Computed values

the electron-induced breakup of a free Zr(SiH3)Cl3 molecule into structurally rearranged Zr(SiH3)Cl2⁺, a neutral chlorine atom and 2 outgoing electrons was studied in CCSD(T)//ωB97X-D3(BJ) (remark: not checked against measurements), where its thermodynamic threshold energy at 0 K equals 12.20 eV. a shorted capacitor of wurtzite AlN (0001) between Ir(001) electrodes (8 cation planes thick, fcc Ir strained to fit the film, abrupt single-domain model) was studied in TASK on r2SCAN+rVV10 geometries (remark: not checked against measurements), where its out-of-plane internal field E_int in the film (positive if parallel to the polarization) equals 3.4 MV/cm. Within ωB97X-D3(BJ), the pre-reaction complex of the gas-phase addition MoO2Br2 + H2O → MoO(OH)2Br2 (singlet) is found to have an entropy relative to the separated reactants at 298 K and 1 bar of -134.8 J/(mol K) and a Hirshfeld charge of the first reactant fragment of -0.14 e. Within r2SCAN, O-deficient site (V_O) with added F close to the a-HfO2/a-In3GaZn2O8 interface (1.2 Å into the amorphous In3GaZn2O8 from interface 1) (remark: one site in one model; shallow levels aren't counted) is found to have a stable charge state q for any E_F in the a-In3GaZn2O8 gap of 1 e. Within ωB97M-V/SMD//B3LYP-D4, the reaction in which H2O2 oxidizes the Si-Si bond of the silicon model cluster SiH2(OH)-Si(OH)3 in water (3 further explicit waters, etchant at 1 mol/L, multistep oxidation) (remark: this method missed its lab check) is found to have an E_el(reactant complex) − E_el(separated reactants) of -51.3 kJ mol⁻¹, an E_elec rel. to isolated reactants (TS1, Si-O formation, 2 × H transfer) of 11.3 kJ mol⁻¹, an E_el(adduct intermediate) − E_el(separated reactants) of 6.8 kJ mol⁻¹, an electronic energy of the second transition state relative to the separated reactants (Si-O forms, Si-Si breaks, O-O breaks and H transfer) of 21.8 kJ/mol and a ΔE_elec of the product complex vs. separated reactants of -647.2 kJ mol⁻¹. the gas-phase reaction Se(NMe2)2 → Se(NMe2) + NMe2 was studied in ωB97M(2)//PBE0-D3(BJ) (remark: not checked against measurements), where its bond strength as the dissociation enthalpy at T = 298 K equals 189.5 kJ mol⁻¹. Within ωB97M-V//r2SCAN+rVV10, the reaction BuSH → SBu* + H* (by S-H scission, opening one of the surface's Si-Si bonds; BuSH = butanethiol) on Si(100)-(2×1), with one OH and one H on each dimer, and every OH on the same side of the row (1.18 nm² cell) (remark: r2SCAN+rVV10 missed its lab check on barriers) is found to have an activation energy from the adsorbed state of 1.79 eV and an apparent activation energy relative to the separated reactants of 1.14 eV. Within rev-vdW-DF2, a 5-layer stack of BN in Ab Bc Ab Ca Ac stacking (sites lettered from the bottom, anions in capitals) (remark: not checked against measurements) is found to have a lattice constant a (taken from the isolated layer and kept fixed) of 2.509 Å, an interlayer binding energy per unit area per interface of 21.28 meV Å⁻², an electrostatic potential offset between vacuum plateaus (top minus bottom) of -145.9 mV and a vertical electric polarisation P_2D (upwards taken as positive) of -1.292 pC/m. pseudomorphic Fe/Rh(111) was studied in rev-vdW-DF2 (remark: the same calculation in r2SCAN+rVV10 missed its lab check on wetting; a layer relaxed to another structure in this method), where its formation energy per atom of monolayer 2 relative to the unstrained bulk metal equals 0.09 eV and its formation energy per atom of monolayer 3 relative to the unstrained bulk metal equals 0.20 eV. Ru replacing Rh in RhAl (space group Pm-3m) was studied in RPBE (remark: not checked against measurements), where its formation energy above that of the most favorable Ru site, at the Rh-rich extreme where the formation energy of a native defect falls to zero equals 0.00 eV, its formation energy above that of the most favorable Ru site, at the Al-rich extreme where the formation energy of a native defect falls to zero equals 0.00 eV and its relative formation energy of Ru (most stable site = 0) at chemical potentials midway between the two limits equals 0.00 eV. Within r2SCAN+rVV10, perovskite-type LaLuO3 ((001) film at -3% biaxial strain, space group P21/m) (remark: not checked against measurements) is found to have a strain energy relative to the unstrained cell of 118.8 meV per formula unit and a ⟨σ_∥⟩ (tension positive) of -8.9 GPa. Within r2SCAN+rVV10//rev-vdW-DF2, the reaction Mo(cyclo[C(CHCH3)CHCHCHCHCH])(PhEt)* → Mo(PhEt)* + cyclo[C(CHCH3)CHCHCHCHCH]* on Mo(321) (PhEt: ethylbenzene) (remark: the same calculation in rev-vdW-DF2 missed its lab check; close to its periodic image, so may depend on the cell's size; only an estimate, as no saddle converged) is found to have an E_a from the adsorbed reactant of 1.96 eV. Within r2SCAN+rVV10, tetrakis(dimethylamido)hafnium adsorbed on a full inhibitor layer of benzenethiol (bound by PhSH → C6H5* + S* + ½ H2; 1.9 per nm²) on clean Ru(0001) (1.57 nm² cell) is found to have a shortest Hf–S distance between the molecule and an inhibitor (Hf in the molecule, S in the inhibitor) of 3.95 Å, a vertical position of the precursor's Hf atom relative to the topmost non-hydrogen atom of the unperturbed layer, positive above of 3.4 Å and a Bader charge of the adsorbate of 0.02 e. Within scalar-relativistic PBE0, the Ga–Sr pair (neutral atoms, isolated) (lowest electronic state found, classical scattering by the repulsive part of the potential, by centre-of-mass energy) (remark: not checked against measurements) is found to have a MTCS at 100 eV of 4.32 Å², a MTCS at 300 eV of 2.58 Å², a MTCS at 1000 eV of 1.41 Å² and a MTCS at 3000 eV of 0.743 Å². Within r2SCAN, Ca replacing In in bixbyite In2O3 (space group Ia-3) (in its lowest form at each charge) (remark: not checked against measurements) is found to have an algebraically smallest eigenvalue of P_ij, the elastic dipole tensor, in the -1 charge state with E_F at the valence-band edge (positive if the crystal expands) of 4.9 eV, a middle of the three eigenvalues of the elastic dipole P, charge state q = -1, Fermi level pinned at the VBM, P > 0 for expansion of 5.8 eV and a largest principal value of the elastic dipole tensor in charge state -1 with the Fermi level at the VBM (positive for lattice expansion) of 5.8 eV. Within ωB97M-V//ωB97X-D3(BJ), the gas-phase ion-pair process e⁻ + BH(NH2)2 → BH(NH2)⁺ + NH2⁻ + e⁻ (remark: not checked against measurements) is found to have a thermodynamic threshold energy at 0 K of 11.69 eV. Within transition-state theory on optB88-vdW//r2SCAN+rVV10, the reaction N-H* + SiMe2(tBu)(NMe2) → N-SiMe2(tBu)* + HNMe2 (SiMe2(tBu)(NMe2) = (tert-butyl)(dimethylamino)dimethylsilane) on amorphous Si3N4, surface groups: 4.3 NH2/nm² + 4.3 NH/nm² (1.16 nm² cell, gas at 10 Pa) (remark: r2SCAN+rVV10 missed its lab check on sticking probabilities; its edge-sharing tetrahedra may be unusually reactive; one patch of a glass that a learned potential made; the slab has a lower form) is found to have a log10 of the net turnover frequency in s⁻¹ at 150 °C, neglecting competing reactions of -12.7, a log10 of the net turnover frequency in s⁻¹ at 250 °C, neglecting competing reactions of -10.9, a log10 of the net turnover frequency in s⁻¹ at 350 °C, neglecting competing reactions of -9.7 and a log10 of the net turnover frequency in s⁻¹ at 450 °C, neglecting competing reactions of -8.8. Cr replacing Si in 4H-SiC (on the quasi-cubic site of Si, net spin 2 μB at charge 0 and 3 μB at charge -1) was studied in r2SCAN (remark: such values missed their lab check), where its luminescence band width at 0 K for capture of a hole by the defect with charge -1 equals 0.39 eV. Within r2SCAN on HSE06 geometries, the vacancy–Mg complex (V(N)–Mg(Ga)) in wurtzite GaN (space group P6_3mc) (charge +1, spin 1/2, about Cs symmetry, nucleus: Mg with 3 N at 1.99 to 2.01 Å, part of the defect, 3.44 Å from the atom with the most spin) (remark: this charge is never the stable one) is found to have a ²⁵Mg quadrupolar coupling constant C_Q of 26.2 MHz and an atomic spin population (Voronoi partitioning) of 0.108 electrons. Within rev-vdW-DF2//r2SCAN+rVV10, an α-cristobalite SiO2(101) surface carrying 4.9 fluorine atoms per nm² that has then adsorbed 1.2 HF per nm² (1.63 nm² cell) (remark: a rebuilt layer, which a real surface needn't reach) is found to have a vacuum potential energy step change from the unmodified surface, relative to the deep-slab potential of -0.22 eV. Within transition-state theory on rev-vdW-DF2//r2SCAN+rVV10, the reaction [C4H12NSi]* + Ru(tmm)(CO)3 → [C4H12NSi]Ru(tmm)(CO)2* + CO (Ru(tmm)(CO)3 = tricarbonyl(trimethylenemethane)ruthenium) at a full inhibitor layer of bis(dimethylamino)dimethylsilane (bound by SiMe2(NMe2)2 + H* → SiC4H12N* + C2H7N; 2.0 per nm²) on amorphous TiO2 with 4.1 OH per nm² (1.46 nm² cell, gas at 10 Pa) (remark: not checked against measurements; an unconfirmed saddle; one patch of a glass that a learned potential made; with estimated vibrations) is found to have a log10 of the forward rate constant from the adsorbed state (s⁻¹) at 250 °C of -4.8. Within r2SCAN with spin–orbit coupling + a Boltzmann size-effect model, Li2MgIn (space group Fm-3m) (averaged over orientations, single crystal with fully diffuse surfaces) (remark: not checked against measurements; its bulk resistivity comes from a calculation that missed its lab check) is found to have a 295 K resistivity of a 5 nm-thick film of 20.2 micro-ohm cm, a 295 K resistivity of a 10 nm-thick film of 14.8 micro-ohm cm, a 295 K resistivity of a 20 nm-thick film of 11.8 micro-ohm cm and a 295 K resistivity of a 50 nm-thick film of 10.1 micro-ohm cm. the gas-phase ion-pair formation e⁻ + MoCl2(PMe3) → MoCl(PMe3)⁺ + Cl⁻ + e⁻ was studied in PBE0-D3(BJ)//ωB97X-D3(BJ) (remark: not checked against measurements), where its thermodynamic threshold energy at 0 K equals 6.93 eV. Within r2SCAN-D4//ωB97X-D3(BJ), dissociative electron attachment to gas-phase MnCl(CO)5 producing MnCl(CO)4⁻ and CO (remark: not checked against measurements) is found to have a thermodynamic threshold energy at 0 K of -1.33 eV. Within B3LYP-D4/C-PCM with no outer waters, [Fe(C3H3NS)(H2O)5]³⁺ dissolved in water (octahedral, sextet, ligand bound by 1 ring N; ligand, in any protonation state: thiazole) is found to have a harmonic frequency of the highest-energy normal mode of 3797 cm⁻¹. Within LDA, vacancy-compensated Ba-doped Pca2₁ HfO2, Ba on 6.25% of cation sites and vacancies on 3.12% of O sites (stress-free, one quasi-random Hf30Ba2O62 cell, uniform polarization reversal with oxygen crossing the cation planes, through Pbcm) (remark: the same calculation in r2SCAN+rVV10 missed its lab check; real films switch at far lower fields) is found to have an intrinsic coercive field for forward switching, from the steepest slope of the energy path of 18.5 MV/cm and an E_c,int from the path's maximum slope, backward direction of 18.6 MV/cm. the gas-phase ion-pair formation e⁻ + BCl2(dmae) → BCl2⁻ + dmae⁺ (rearranged) + e⁻ (dmae: 2-dimethylaminoethoxo) was studied in B2GP-PLYP-D3(BJ)//ωB97X-D3(BJ) (remark: not checked against measurements), where its thermodynamic threshold energy at 0 K equals 9.91 eV. Within PBE0-D3(BJ)//ωB97X-D3(BJ), gas-phase negative ion formation via e⁻ + V(O)H3 → VH3 + O⁻ (remark: not checked against measurements) is found to have a thermodynamic threshold energy at 0 K of 4.48 eV. vacancy-compensated Be-doped Pca2₁ HfO2, Be on 3.12% of cation sites and vacancies on 1.56% of O sites (stress-free, one quasi-random Hf31BeO63 cell, lowest unconstrained path found for polarization reversal in 32 formula units) was studied in PBEsol (remark: not checked against measurements), where its activation barrier for ferroelectric switching equals 42.8 meV per formula unit. the Se–Br pair (neutral atoms, isolated) (lowest electronic state found, head-on collision, by centre-of-mass energy) was studied in scalar-relativistic ωB97M-V (remark: not checked against measurements), where its distance of closest approach at 1000 eV equals 0.613 Å and its distance of closest approach at 3000 eV equals 0.4272 Å. An O atom (bonded to 2 Ga and 1 Zn at 1.84 to 1.95 Å) in amorphous InGaZnO4 cooled from the melt at 270 K/ps (defect-free, quenched sample 1) was studied in r2SCAN (remark: such values missed their lab check; a learned potential made the glass), where its ¹⁷O quadrupolar coupling constant C_Q equals 4.19 MHz and its asymmetry parameter of the nuclear quadrupole interaction equals 0.77. Within rev-vdW-DF2, an ordered monolayer of the thiol C4H10S (R-SH → RS* + H*, R = butyl, H* on a surface anion) on clean monoclinic WO3(001) (1.84 molecules per nm², 1 per cell) (remark: protons moved, so the layer isn't quite the equation's product) is found to have a tail gauche bond count of 0 per cell, a mean molecule–substrate bond count of 1 per molecule and a length of the bond between the molecule's sulfur atom and the surface tungsten atom of 2.86 Å.